Computed values

PET-OMat-S (machine-learned potential) gives Sc3FeRu2Si3 (Amm2) an elastic Debye temperature of 491.8 K.
rigid-ion Morse (force field) gives orthorhombic Ca2ZrO4 (010) (Pbam, #55) (film thickness 14.7 Å) a surface energy of 1.44 J/m².
sX-LDA gives a 2D sheet of AsP5 a theoretical widest gap near the Fermi level of 1.296 eV and a theoretical gap between filled and empty levels of 1.296 eV.
DFT (r2SCAN) gives an Ag(Au)^{×} center (site 1 of 3) in orthorhombic Sr2Au4AgGa3 (C222, #21) (30-atom supercell, elemental reference states) a formation energy of 0.59 eV.
HSE03+SOC predicts that tetragonal In2SnS (110) (I-42d, #122) (film thickness 6.6 Å) has a theoretical band gap of 0.57 eV.
DFT (LDA) predicts that orthorhombic SrCa2Ir (001) (Cmcm, #63) (film thickness 9.2 Å) has a density of states within about 0.2 eV of the Fermi level of 0.408 states/eV per atom.
r2SCAN+SOC gives rhombohedral CaRuGa2 (R-3m, #166) a density of states within about 0.4 eV of the Fermi level of 0.459 states/eV per atom.
PET-MAD-S 1.6 (machine-learned potential) gives rhombohedral Ba2SrAg (R3m, #160) a lowest optical phonon at the zone centre (negative if imaginary) of 31.96 cm⁻¹.
DFT-PBEsol predicts that a neutral Pt-on-Ca antisite in SrCa2Pt8Pd (C2/m) (36-atom cell, from the pure elements) has a formation energy of 3.41 eV.
DFT-PBEsol gives hexagonal KPbBi (10-10) (P6_3mc, #186) (film thickness 16.1 Å) a theoretical band gap of 0.00 eV.
HSE12 predicts that a Ba(La) center (site 2 of 2) in rhombohedral La2YScO6 (R3, #146) (1 of 6 replaced) has a theoretical widest gap near the Fermi level of 5.145 eV, a theoretical gap between filled and empty levels of 0.293 eV, a net spin moment of the cell of 1 μB and a largest spin moment on one atom of 0.264 μB.
PBEsol+DMFT gives tetragonal Sr2CuFeO3S (P4/nmm, #129) a largest lasting moment of a d shell in the paramagnet of 4.647 μB and a largest instantaneous moment of a d shell of 4.679 μB.
DFT (r2SCAN) predicts that monoclinic Cd3Zn4SSe6 (Cm, #8) has a lattice constant a of 13.68 Å, a lattice constant b of 4.091 Å, a lattice constant c of 12.40 Å and a β of the conventional cell of 95.75 °.
r2SCAN+D3(BJ)-ATM predicts that double perovskite MgLa2PtO6 (010) (film thickness 5.6 Å) has an electron affinity of 4.70 eV.
DFT-PBEsol gives a H(i)^{×} center in trigonal RhZn15 (P312, #149) (supercell of 48 atoms) a density of states within about 0.4 eV of the Fermi level of 0.223 states/eV per atom.
PBEsol+DMFT gives a V(Fe)^{×} center in tetragonal FeCo4Al3 (P4/mmm, #123) (supercell of 32 atoms) a largest lasting moment of a d shell in the paramagnet of 2.497 μB and a largest instantaneous moment of a d shell of 2.732 μB.
DFT (LDA) gives Au substituting for Ti in Ti2ZnN (P63/mmc) (25% Au) a density of states within about 0.4 eV of the Fermi level of 0.410 states/eV per atom.
DFT-PBEsol predicts that trigonal SrCa2O3 (P-3m1, #164) has a bulk modulus of 107 GPa.
DFT-PBEsol gives Zn substituting for Fe (next to 4 Fe and 8 Mn) in Mn5Fe3 (Cmmm) (1 in 12) (remark: doubtful) a density of states within about 0.4 eV of the Fermi level of 1.132 states/eV per atom, a spin polarisation near the Fermi level of -6.55 %, a net spin moment of the cell of 2.203 μB and a largest spin moment on one atom of 1.689 μB.
hybrid DFT (HSE06) gives Pb substituting for Ga in Ti4Ru5Ga (P4/mmm) (1 in 4) (remark: doubtful) a substitution energy of 2.14 eV.
r2SCAN-L predicts that tetragonal Ru4NiPt3Al8 (I4/mmm, #139) (remark: doubtful: it includes the strain energy of another functional's geometry) has an energy of mixing from RuPtAl2 and RuNiAl2 in the P4/mmm structure of 0.253 meV/atom.
SCAN+rVV10 gives a Bi(Sn) center in hexagonal YRh3Sn2 (P6mm, #183) (1 of 12 replaced) a density of states within about 0.4 eV of the Fermi level of 0.305 states/eV per atom.
DFT-PBEsol predicts that a Ga(Zn) center (site 1 of 5) in zeta phase FeZn13 (doped with 3.85% gallium) has a density of states within about 0.4 eV of the Fermi level of 0.289 states/eV per atom.
HISS predicts that a V(C)^{×} center in orthorhombic SnSi3CGe3 (Pmm2, #25) (supercell of 32 atoms) has a density of states within about 0.4 eV of the Fermi level of 0.148 states/eV per atom.